DFT (r2SCAN) gives YMg₃Zn₄ (space group P4/mmm) a Vzz(Y) of -1.86 ×10²¹ V/m², an electric field gradient asymmetry η at the yttrium nucleus of 0.00, a Vzz(Zn) of 1.09 ×10²¹ V/m², an electric field gradient asymmetry η at the zinc nucleus of 0.06, a magnitude of e²qQ/h at the Zn site of 3.23 MHz and a maximum zinc nuclear quadrupole resonance (NQR) frequency of 0.967 MHz. DFT (r2SCAN) predicts that LaAgZnAl₂ (space group I4̄m2) has a Vzz(La) of 4.86 ×10²¹ V/m², an electric field gradient asymmetry η at the lanthanum nucleus of 0.00, a magnitude of e²qQ/h at the La site of 24.2 MHz, a maximum lanthanum nuclear quadrupole resonance (NQR) frequency of 5.19 MHz, a Vzz(Ag) of -4.02 ×10²¹ V/m² and an electric field gradient asymmetry η at the silver nucleus of 0.00. DFT (r2SCAN) gives BaAg2CrS4 (space group I222) a Vzz(Cr) of 2.19 ×10²¹ V/m², an electric field gradient asymmetry η at the chromium nucleus of 0.31, a magnitude of e²qQ/h at the Cr site of 7.93 MHz, a maximum chromium nuclear quadrupole resonance (NQR) frequency of 4.03 MHz, a Vzz(S) of -6.06 ×10²¹ V/m² and an electric field gradient asymmetry η at the sulfur nucleus of 0.28. DFT (r2SCAN) predicts that KTiIO6 (space group P312) has a Vzz(O) of 12.6 ×10²¹ V/m², an electric field gradient asymmetry η at the oxygen nucleus of 0.12, a magnitude of e²qQ/h at the O site of 7.80 MHz and a maximum oxygen nuclear quadrupole resonance (NQR) frequency of 2.33 MHz.